First-principles data

Formula  Symmetry  System  Theory  Remark  Result
InPdCa  P31m, #157  neutral H_i, 27-atom cell, from the pure elements  DFT-PBEsol  -  formation energy E_f -0.29 eV
CrKCs2Br6(110) surface  Fm-3m, #225  15.7 Å film  DFT-HSE06  -  calculated bandgap 2.74 eV
HgPb3Sn2Se6  C2/m, #12  -  DFT-r2SCAN  -  average bond length from Sn to its 6 closest atoms 3.026 Å; average bond length from Pb to its 6 closest atoms 3.066 Å
low-cristobalite BeF2(001) surface  -  5.0 Å film  DFT-HSE06  -  surface energy γ 0.72 J/m2
Bi2Sb2S3Se3  -  neutral S-on-Bi antisite (3-fold site) in a sheet, 30-atom cell, from the pure elements  SevenNet-l3i5 (machine-learned potential)  -  formation energy E_f 1.31 eV
Na4Lu4SeS7  R3m  -  PET-OMAD-S (machine-learned potential)  -  average volume per atom 21.6 Å³ per atom
Ti2WC2Si  P63/mmc, #194  Bi_Si, 1 in 8  DFT-HSE06  -  substitutional energy 1.68 eV
Ga3AuNi4  P4/mmm, #123  neutral Au_Ga (site 1 of 3), 32-atom cell  HSE03  -  D(E) averaged from about 0.4 eV below to about 0.4 eV above EF 0.363 states/eV per atom
NbSi4C5  R3m  neutral Si-on-Nb antisite, 40-atom cell  DFT-HSE06  -  D(E) averaged from about 0.4 eV below to about 0.4 eV above EF 0.117 states/eV per atom
Sc8As4S3  C2/m, #12  Zr_Sc (next to 2 As and 3 S), 1 in 16  DFT-PBEsol  -  substitutional energy 0.62 eV
Cu2GdGe2(100) surface  I4/mmm, #139  4.0 Å film  HSE03  -  calculated bandgap 0.00 eV
Zr2PtSi2  P4/mbm  Au substituting for Pt, 1 in 6  r2SCAN+SOC  -  substitutional energy 1.50 eV
Cd2BeSeTe2  I-4m2, #119  -  PET-OMat-S (machine-learned potential)  -  modulus of rigidity (Hill average) 19.66 GPa; Young's modulus E in the Hill approximation 51.36 GPa; elastic stiffness c11 72.79 GPa; elastic stiffness c12 20.73 GPa; elastic stiffness c13 36.27 GPa; elastic stiffness c33 66.97 GPa
TiN3Cl3  P-1, #2  neutral V_Cl (site 2 of 3), 28-atom cell  HSE06+D3(BJ)  doubtful  calculated width of the largest electronic gap close to EF 1.781 eV
Sn3BaO4  P-62c, #190  -  MACE-MPA-0 (machine-learned potential)  -  formation energy from the elements -1.82 eV atom⁻¹
TiS  P-6m2, #187  -  rev-vdW-DF2  -  D(E) averaged from about 0.4 eV below to about 0.4 eV above EF 0.351 states/eV per atom